low-density non-crystalline InGaZnO₄ (mass density 4.75 g/cm³), O atom (bonded to 1 In, 1 Ga and 1 Zn; 3.99 Å from the defect) at an O vacancy (charge +2; the missing O was bonded to 1 In and 2 Ga; nearest metals In at 2.5 Å, Ga at 2.6 Å, Ga at 2.8 Å, Zn at 3.3 Å and Zn at 3.3 Å) by r²SCAN (remark: not checked against measurements; a learned potential made the glass; without the cell's charged background, about 0.2 eV higher per unit of positive charge; with the core hole its sign may differ) -> O 1s XPS binding energy shift (initial-state approximation) referenced to the mean of all O sites in the defect-free film -0.03 eV, O 1s binding energy shift in the initial-state approximation, relative to the same atom without the defect 0.00 eV